DFT results

fergusonite praseodymium niobate (010)/hexagonal zinc oxide (11-20) | r2SCAN+rVV10 with HSE06 band edges (remark: 4f levels left out) | valence band offset of PrNbO4 with respect to ZnO: -0.751 eV | conduction band offset of PrNbO4 with respect to ZnO: 1.97 eV
half-Heusler lithium zinc nitride (110)/rhombohedral boron(01-12) | r2SCAN+rVV10 with HSE06 band edges | valence band offset of LiZnN with respect to B: -1.02 eV | conduction band offset of LiZnN with respect to B: -1.18 eV
monoclinic scandium tantalate (110)/cubic cadmium selenide (110) | r2SCAN+rVV10 with HSE06 band edges | valence band offset of ScTaO4 with respect to CdSe: -2.26 eV | conduction band offset of ScTaO4 with respect to CdSe: 2.14 eV
orthorhombic FeCo2Ge3 (space group Cmmm, #65) | r²SCAN | average volume per atom: 14.1 Å³ per atom
niobium(110) on top of hafnium oxide (110) (polar orthorhombic hafnia structure) | r2SCAN+rVV10 (remark: this method failed a lab check: a work of adhesion's change between two substrates) | work of separation W_sep: 2.13 J/m² | work of adhesion (limited to the metal's work of cohesion): 2.13 J/m² | angle of contact: 98.0 degrees
α-Zn2SiO4(11-20)/rhombohedral cesium oxide (0001) | r2SCAN+rVV10 with HSE06 band edges | valence band offset of Zn2SiO4 with respect to Cs2O: -3.82 eV | conduction band offset of Zn2SiO4 with respect to Cs2O: -1.24 eV
Zn0.6875Cd0.3125Se/Zn0.8125Cd0.1875Se0.875Te0.125 on Zn0.75Cd0.25Se(001) | HSE06 + SOC | conduction band offset of Zn0.8125Cd0.1875Se0.875Te0.125 with respect to Zn0.6875Cd0.3125Se: 0.144 eV | valence band offset of Zn0.6875Cd0.3125Se with respect to Zn0.8125Cd0.1875Se0.875Te0.125: -0.227 eV | calculated band gap of Zn0.6875Cd0.3125Se: 1.91 eV | calculated band gap of Zn0.8125Cd0.1875Se0.875Te0.125: 1.83 eV
tetragonal Ba4Bi2O (space group I4mm, #107) | HSE06 with spin-orbit coupling where it matters, at 300 K | HSE06 hole DOS mass: 0.27 m₀